{"compound": "hydroxylated α-Al2O3(0001) (15.3 bridging OH/nm²)", "system": "surface O atom (bonded to H and Al, and to Sn of the adsorbate; donating 2 H bonds to O; 0.3 Å above the adsorbate-free surface's top heavy atom) beside intact adsorbed SnCl4, adsorbate coverage of 0.73 per nm²", "method": "PBEsol ΔSCF on r2SCAN+rVV10 geometries", "remark": "its lab check passed, but had no case like this; a bond of the surface opens", "O 1s core-electron binding energy (CEBE) from the adsorbate-free substrate's vacuum level on a scale anchored to one measured line [eV]": 536.53, "O 1s BE shift from the substrate signal [eV]": 2.19}
{"compound": "hydroxylated monoclinic HfO2 (-111) facet with 2.3 terminal OH and 2.3 μ-OH groups per nm²", "system": "surface O atom (bonded to H and Hf, and to Hf of the adsorbate; donating an H bond to I; 0.1 Å above the adsorbate-free surface's top heavy atom) beside the adsorbed product of the step O-H* + HfI4 → O-HfI3* + HI, adsorbate coverage of 0.76 per nm²", "method": "r2SCAN ΔSCF on r2SCAN+rVV10 geometries", "remark": "its lab check passed, but had no case like this; the product may have lower forms", "O 1s core-electron binding energy (CEBE) from the adsorbate-free substrate's vacuum level on a scale anchored to one measured line [eV]": 536.73, "O 1s BE shift from the substrate signal [eV]": 1.53, "initial-state contribution to the O 1s core-level shift relative to the substrate peak [eV]": 0.80, "O 1s final-state shift vs. the substrate line [eV]": 0.73}
{"compound": "Al2O3 (amorphous) on (11-20) ZnO", "system": "mean line of the regular O atoms inside the amorphous Al2O3 in a stack", "method": "r2SCAN ΔSCF on HSE06 geometries", "remark": "one small model of the interface; includes this model's interface dipole", "O 1s CEBE relative to Ev of ZnO, calibrated using a single measured line [eV]": 529.68}
{"compound": "nitrided SiO2 on Si(001)", "system": "mean line of the regular O atoms inside the amorphous SiO2 in a stack", "method": "HSE06 ΔSCF", "remark": "one small model of the interface", "O 1s peak position in binding energy (zero at the Si VBM, one-point experimental calibration) [eV]": 532.20}
{"compound": "dried a-SiO2 with strained, exposed Si atoms and 1.4 free OH groups per nm²", "system": "O atom (bonded to C, and to Si of the surface) of intact adsorbed HCOOH, adsorbate coverage of 0.69 per nm²", "method": "HSE06 ΔSCF on r2SCAN+rVV10 geometries", "remark": "its lab check passed, but had no case like this; one small patch, and a learned potential made the glass; the surface is metastable, as it has a lower form; at best metastable, as a reacted form is lower; less sure, as electrons probably drifted into a level that the hole pulls down", "O 1s core-electron binding energy (CEBE) from the adsorbate-free substrate's vacuum level on a scale anchored to one measured line [eV]": 541.02, "O 1s BE shift from the substrate signal [eV]": 2.86}
{"compound": "hydroxylated wz-ZnO(0001) (5.6 μ-OH nm⁻²)", "system": "surface O atom (bonded to H and 2 Zn; donating an H bond to F; 0.2 Å above the adsorbate-free surface's top heavy atom) beside reacted HF (split into F (on Zn) and H (on O)), adsorbate coverage of 0.92 per nm²", "method": "HSE06 ΔSCF on r2SCAN+rVV10 geometries", "remark": "its lab check passed, but had no case like this; the slab has an unscreened polarization field; the slab's own field lowers the top's lines by roughly 0.2 eV against the substrate's; other products may be lower", "O 1s core-electron binding energy (CEBE) from the adsorbate-free substrate's vacuum level on a scale anchored to one measured line [eV]": 533.49, "O 1s BE shift from the substrate signal [eV]": 0.38}
{"compound": "bare CoSi2(111), ending in a Si-Co-Si trilayer", "system": "O atom (bonded to C, and to Si of the surface) of intact adsorbed Mo(CO)6, coverage 0.91 per nm²", "method": "RPBE ΔSCF on r2SCAN+rVV10 geometries", "remark": "its lab check passed, but had no case like this; at best metastable, as a reacted form is lower", "binding energy Eb of the oxygen 1s level with respect to the Fermi energy after calibration to one experimental line [eV]": 531.97}
{"compound": "junction of amorphous HfO2 and amorphous SiO2 between TiN(001) slabs with its oxygen content raised by 1.7 atoms per square nanometer", "system": "O atom (bonded to 2 Hf at 2.03 to 2.13 Å and 1 Ti at 2.08 Å; 2.8 Å from the defect's centre; 2.1 Å into the amorphous HfO2 from the electrode's outer plane) at an O vacancy (2.1 Å into the amorphous HfO2 from the electrode's outer plane) in a stack", "method": "PBEsol ΔSCF on r2SCAN geometries", "remark": "atoms' shifts narrowly missed their lab check; one small model of the interface; includes a wider rearrangement of the stack; atoms move off their sites; the oxide's binding energies are probably too high", "binding energy of the oxygen 1s core level from the Fermi energy, calibrated using one experimental line [eV]": 530.52}
{"compound": "bare, distorted (100) surface of cubic TaN", "system": "O atom (in OH; bonded to H, and to Ta of the surface) of reacted H2O (split into OH (on Ta) and H (on N)), adsorbate coverage of 0.65 per nm²", "method": "r2SCAN ΔSCF on r2SCAN+rVV10 geometries", "remark": "its lab check passed, but had no case like this; the thin slab distorts; the surface is metastable, as it has a lower form; the slab is probably too thin, so it may be 0.4 eV off; other products may be lower", "binding energy Eb of the oxygen 1s level with respect to the Fermi energy after calibration to one experimental line [eV]": 531.55}
{"compound": "hydroxylated monoclinic ZrO2(-111) surface (4.5 bridging OH/nm²)", "system": "O atom (in C2H3O2; bonded to C; accepting 2 H bonds from O) of reacted acetic acid (split into C2H3O2 (on Zr) and H (on O)), adsorbate coverage of 0.75 per nm²", "method": "PBEsol ΔSCF on r2SCAN+rVV10 geometries", "remark": "its lab check passed, but had no case like this; other products may be lower", "O 1s core-electron binding energy (CEBE) from the adsorbate-free substrate's vacuum level on a scale anchored to one measured line [eV]": 536.54, "O 1s BE shift from the substrate signal [eV]": 1.71}
{"compound": "Ir(111)-(2×2) with 0.25 ML of O in fcc sites", "system": "surface O atom (bonded to H and 2 Ir; 0.4 Å above the adsorbate-free surface's top heavy atom) beside the adsorbed product of the step RuCp2 → C10H9Ru* + H* (RuCp2 dissociates at a C-H bond of a ring), adsorbate coverage of 0.98 per nm²", "method": "PBEsol ΔSCF on r2SCAN+rVV10 geometries", "remark": "its lab check passed, but had no case like this; the product may have lower forms", "binding energy Eb of the oxygen 1s level with respect to the Fermi energy after calibration to one experimental line [eV]": 530.51}
{"compound": "bare (111)-oriented rhodium surface", "system": "O atom (bonded to H and C) of intact adsorbed EtCOOH, adsorbate coverage of 1.01 per nm²", "method": "r2SCAN ΔSCF on r2SCAN+rVV10 geometries", "remark": "its lab check passed, but had no case like this", "binding energy Eb of the oxygen 1s level with respect to the Fermi energy after calibration to one experimental line [eV]": 533.16}
{"compound": "bare (0001)-oriented ruthenium surface", "system": "O atom (bonded to C and Si, and to Ru of the surface; one of 3 alike) of intact adsorbed Si(OEt)4, adsorbate coverage of 0.99 per nm²", "method": "r2SCAN ΔSCF on r2SCAN+rVV10 geometries", "remark": "its lab check passed, but had no case like this; the hole is probably overscreened in this small cell", "binding energy Eb of the oxygen 1s level with respect to the Fermi energy after calibration to one experimental line [eV]": 533.19}
{"compound": "clean amorphous InGaZnO4", "system": "surface O atom (bonded to 3 Zn, and to Si of the adsorbate; 1.5 Å below the adsorbate-free surface's top heavy atom) beside intact adsorbed SiH2I2, adsorbate coverage of 0.86 per nm²", "method": "PBEsol ΔSCF on r2SCAN+rVV10 geometries", "remark": "its lab check passed, but had no case like this; one small patch, and a learned potential made the glass; at best metastable, as a reacted form is lower", "O 1s core-electron binding energy (CEBE) from the adsorbate-free substrate's vacuum level on a scale anchored to one measured line [eV]": 537.64, "O 1s BE shift from the substrate signal [eV]": 1.55}
{"compound": "bare (110)-oriented molybdenum surface", "system": "O atom (in MoO2; bonded to Mo, and to 2 Mo of the surface) of the adsorbed product of the step MoO2Cl* → MoO2* + Cl* (earlier: MoO2Cl2 dissociates at its bond to Cl), adsorbate coverage of 0.89 per nm²", "method": "r2SCAN ΔSCF on r2SCAN+rVV10 geometries", "remark": "its lab check passed, but had no case like this; the product may have lower forms", "binding energy Eb of the oxygen 1s level with respect to the Fermi energy after calibration to one experimental line [eV]": 530.21}
{"compound": "bare (110) face of NiAl", "system": "O atom (bonded to C; O-C 1.16 Å; one of 2 alike) of intact adsorbed Ni(CO)4, adsorbate coverage of 1.08 per nm²", "method": "RPBE ΔSCF on r2SCAN+rVV10 geometries", "remark": "its lab check passed, but had no case like this; partly dissociated, with a bond stretched by over 18%; at best metastable, as a reacted form is lower", "binding energy Eb of the oxygen 1s level with respect to the Fermi energy after calibration to one experimental line [eV]": 531.67}